Task: estimate the r2SCAN result for a Zn atom (bonded to 4 O; 3.78 Å from the defect) at an O vacancy holding one H (charge -1; as H on metal; the missing O was bonded to 2 Ga and 2 Zn; nearest metals Ga at 1.3 Å, Zn at 1.8 Å, Zn at 2.1 Å, Zn at 3.2 Å and Zn at 3.4 Å) in a-GaZnO (Ga:Zn = 1:1) (remark: not checked against measurements; a learned potential made the glass; metals trap two of the electrons, and in HSE06 such forms are almost never as stable as charge +1; without the cell's charged background, about 0.2 eV higher per unit of positive charge; with the core hole its sign may differ).
Answer: initial-state zinc 1s core-electron binding energy minus its mean value in the film without defects -0.42 eV and initial-state chemical shift of the Zn 1s XPS binding energy from the same atom's defect-free value 0.04 eV

Q: What does LAK on r²SCAN geometries give for a Ga atom (bonded to 5 O; to 4 O without the defect; 3.21 Å from the defect) at an O vacancy holding two H (charge +2; as one H on metal and a hydroxyl; the missing O was bonded to 1 In, 1 Ga and 1 Zn; nearest metals Zn at 1.9 Å, In at 2.1 Å, Ga at 2.7 Å, Zn at 3.4 Å and Zn at 3.4 Å) in low-density a-InGaZnO4 model with ρ = 5.53 g·cm⁻³ (remark: such values missed their lab check; a learned potential made the glass)?
A: The nuclear quadrupole coupling constant C_Q of ⁷¹Ga is 15.2 MHz.

Task: estimate the HSE06 ΔSCF on r²SCAN geometries result for silver substituting for zinc (Ag_{Zn}) in ZnO (zinc monoxide) (charge -1, atom: Zn with 4 O at 1.91 to 1.99 Å, 3.2 Å from the defect) (remark: such values missed their lab check, which had only other elements).
Answer: ΔBE(Zn 2p) vs. defect-free bulk -0.56 eV

Task: estimate the HSE06 result for phosphorus substituting for aluminum (P_{Al}) in AlSb (aluminium antimonide) (neutral) (remark: its small supercell probably lowers the symmetry; from a small supercell, whose images affect the defect strongly).
Answer: radial distance R of the 3 nearest Sb atoms from P 2.70 Å, P–Sb bond-stretching stiffness for each of the 3 Sb atoms closest to P 3.2 eV/Å², P–Sb distance (4th nearest Sb atom) 2.71 Å and P–Sb stretching force constant for the 4th nearest Sb atom 2.8 eV/Å²

Task: estimate the r2SCAN result for an O atom (bonded to 3 In and 1 Zn; 3.10 Å from the defect) at an O vacancy (charge 0; the missing O was bonded to 2 In, 1 Ga and 1 Zn; nearest metals Zn at 1.5 Å, In at 1.9 Å, Ga at 2.5 Å, In at 2.6 Å and Zn at 3.1 Å) in amorphous In-Ga-Zn oxide (In:Ga:Zn = 2:1:2) (remark: such values missed their lab check; a learned potential made the glass).
Answer: ¹⁷O QCC (C_Q) 2.38 MHz and electric field gradient asymmetry parameter 0.20

Task: estimate the ωB97M-V//ωB97X-D3(BJ) result for the gas-phase dissociation Cr(acac)⁻ → Cr⁻ + acac (acac: acetylacetonato) (remark: not checked against measurements).
Answer: dissociation energy (T = 0 K) 3.37 eV

Q: What does r2SCAN give for the 11 O atoms (those within 4 Å of the defect) at interstitial H (charge -1; as H on metal; nearest metals Zn at 1.7 Å, Ga at 1.7 Å, Zn at 2.3 Å, Zn at 2.7 Å and Ga at 3.1 Å) in amorphous In-Ga-Zn-O (In:Ga:Zn = 4:1:1) (remark: not checked against measurements; a learned potential made the glass; usually not the lowest form at this charge; without the cell's charged background, about 0.2 eV higher per unit of positive charge)?
A: The average initial-state O 1s core-level binding energy shift relative to the same atoms in the defect-free structure is -0.09 eV.

Task: estimate the ωB97M-V/SMD//B3LYP-D4 result for the aqueous cleavage of the Ge-O bond of Ge(OH)3-OGe(OH)3 (a cluster model of GeO2) by Cl⁻ (3 further explicit waters, etchant at 1 mol/L, associative path) (remark: this method missed its lab check).
Answer: G_rel of the reactant complex (RC) at 25 °C, with the infinitely separated reactants set to zero -0.7 kJ/mol, relative Gibbs energy of TS1 (Ge-Cl formation, 25 °C, separated reactants taken as zero) 23.8 kJ/mol, free energy of the adduct intermediate relative to the isolated reactants at 25 °C 16.2 kJ/mol, relative free energy of TS2 at 25 °C (Ge-O cleavage, separated reactants taken as zero) 70.7 kJ/mol and G_rel of the product complex (25 °C, reference: infinitely separated reactants) 21.2 kJ/mol

Q: What does DD-PBE0 on HSE06 geometries give for manganese substituting for silicon (Mn_{Si}) in 4H-carborundum (4H polytype, charge +1, spin 1, on the hexagonal site of Si, about C3v symmetry, nucleus: Si with 4 C at 1.88 to 1.90 Å, 3.1 Å from the atom with the most spin, mean of 9 alike) (remark: may be spin-contaminated)?
A: The Voronoi atomic spin population ρ is 0.010 electrons.

Task: estimate the optB88-vdW//rev-vdW-DF2 result for the reaction NiCp2* → Ni(cyclo[CCHCHCHCH])(Cp)* + H* on Ni-terminated δ-Ni2Si(100) (axes b < a < c) (remark: this method puts whole depositions too far uphill).
Answer: reaction energy at infinite separation of the adsorbed species -2.10 eV

Task: estimate the ωB97M-V//ωB97X-D3(BJ) result for the gas-phase dissociation MoO2Cl(NEt2)⁻ → MoO2(NEt2) + Cl⁻ (remark: not checked against measurements).
Answer: dissociation energy (T = 0 K) 2.48 eV

Task: estimate the r2SCAN result for wurtzite AlN alloyed with Y at 16.7% of cation sites, with Y filling contiguous (0001) planes in turn (stress-free, Al40Y8N48 cell, uniform polarization reversal through the layered hexagonal structure).
Answer: Ps = ΔP/2 along the c axis 124.8 μC cm⁻²

Task: estimate the harmonic transition-state theory on rev-vdW-DF2 result for the dissociation step *CH3N(CH)CH2 → *CH3NCH2 + *CH on the (110) facet of RhAl terminated by both Al and Rh (remark: this method missed its lab check on barriers).
Answer: base-10 logarithm of the forward reaction rate constant in s⁻¹ at 200 °C -0.4, base-10 logarithm of the forward reaction rate constant in s⁻¹ at 300 °C 1.8, base-10 logarithm of the forward reaction rate constant in s⁻¹ at 400 °C 3.5 and common logarithm of the rate constant of the back reaction in s⁻¹ per site, at 300 °C and unit coverages 5.5

Task: estimate the HSE06 on r²SCAN geometries result for an O atom (bonded to 1 Ga and 3 Zn at 1.93 to 2.09 Å) in amorphous In-Ga-Zn-O (In:Ga:Zn = 4:2:3) (defect-free, quenched sample 1) (remark: such values missed their lab check; a learned potential made the glass).
Answer: ¹⁷O QCC (C_Q) 4.39 MHz

Q: What does DD-RSH-CAM give for nickel at an interstitial site (Ni_{i}) in diamond (carbon) (remark: a lower state may be missing; less sure for a partly filled d or f shell; this method missed its lab check)?
A: The (+/0) level relative to the valence band maximum is 1.21 eV and the (+/0) level's depth below the conduction band minimum is 4.35 eV.

Q: What does ωB97X-D3(BJ) give for the gas-phase silylation SnCl2 + Si2H6 → Sn(SiH3)Cl + SiH3Cl?
A: The entropy change from separated reactants to the transition state on the singlet potential energy surface at 298 K and 1 bar is -166.3 J/(mol K) and the ZPE contribution to ΔH‡ relative to the separated reactants on the singlet surface is 6.9 kJ/mol.

Task: estimate the r²SCAN+rVV10 result for perovskite (SrTiO3)_8 containing 4 substitutional Zr at Ti positions (one quasi-random cell, stress-free, space group Cc, pseudocubic axes a ≤ b ≤ c) (remark: not checked against measurements).
Answer: lattice parameter along the a axis 3.983 Å, unit cell parameter b 4.018 Å, unit-cell edge length c 4.018 Å, volume per formula unit 64.32 Å^3, mean octahedron–anion–octahedron bond angle 163.0 degrees and maximum lattice angle deviation from 90° 0.1 degrees

Task: estimate the PBEsol ΔSCF on r²SCAN+rVV10 geometries result for a C atom (bonded to H and 2 C; one of 5 alike) of intact adsorbed aniline on adsorbate-free (111) surface of CoSi2 with Si/Co/Si as its top three atomic layers (coverage 0.91 per nm²) (remark: not checked against measurements).
Answer: C 1s core-level shift relative to C bonded to H and 2 C in gas-phase aniline (heavy-atom neighbors at 1.39 and 1.39 Å), with the work function of the adsorbate-free surface added -0.43 eV

Task: estimate the r²SCAN+rVV10 result for MoO2Cl2 adsorbed on a full inhibitor layer of (dimethylamino)trimethylsilane (bound by SiMe3(NMe2) + H* → SiC3H9* + C2H7N; 2.5 per nm²), less one molecule per cell, on amorphous Si2N2O slab bearing NH2 (1.7 nm⁻²), OH (3.4 nm⁻²) and NH (3.4 nm⁻²) (1.18 nm² cell) (remark: not checked against measurements; one patch of a glass that a learned potential made; the slab has a lower form).
Answer: molecular adsorption energy (negative if bound) -1.17 eV

Q: What does r²SCAN+rVV10 give for Ta_6 on clean Ti-terminated TiN(111) (unreacted with the surface) (remark: this method missed its lab check; a larger cell may hold a lower, longer shape; the slab's magnetism may be an artefact)?
A: The energy of the heaped or upright form less the flat-lying form is -0.40 eV.

Task: estimate the rev-vdW-DF2 on r²SCAN+rVV10 geometries result for one Ti atom on unsupported 1H-MoS2 monolayer at 6% biaxial tensile strain with a closest pair of S vacancies split between the two faces (remark: not checked against measurements; the saddle is unconfirmed; assumes that the spin changes freely; leaving the opening costs more).
Answer: activation energy for penetration of the sheet from the site where it lands 0.88 eV

Q: What does detailed balance with unit sticking on r²SCAN+rVV10//rev-vdW-DF2 give for CH2NH/C54-TiSi2(111) (Si-terminated) (remark: the same calculation in rev-vdW-DF2 missed its lab check on binding energies)?
A: The lg(k_des/s⁻¹) at T = 200 °C is -2.1, the lg(k_des/s⁻¹) at T = 300 °C is 1.4 and the lg(k_des/s⁻¹) at T = 400 °C is 3.8.

Task: estimate the r²SCAN+rVV10 result for an (010)-oriented 180° domain boundary in polar orthorhombic ZrO2, space group Pca2_1 (with the tetragonal pattern reversed and the polar layers shifted by half a cell, at -1% biaxial strain across the polar axis) (remark: not checked against measurements).
Answer: calculated electronic band gap (of a single domain, on the supercell's k-mesh) 4.40 eV, calculated electronic band gap (with the walls, on the supercell's k-mesh) 3.88 eV, ΔE_VBM relative to a single domain 0.41 eV and conduction band offset relative to a single domain -0.11 eV

Task: estimate the HSE06 on r²SCAN geometries result for an O atom (bonded to 1 In and 3 Zn at 1.97 to 2.20 Å) in amorphous In-Ga-Zn-O (In:Ga:Zn = 1:1:4) (defect-free, quenched sample 1) (remark: such values missed their lab check; a learned potential made the glass).
Answer: ¹⁷O QCC (C_Q) 3.48 MHz